At the MACE-MPA-0+D3(BJ) (machine-learned potential) level, In$_{8}$Se$_{5}$S$_{3}$ in P3m1, trigonal shows a formation energy from the elements of -0.5 eV atom⁻¹.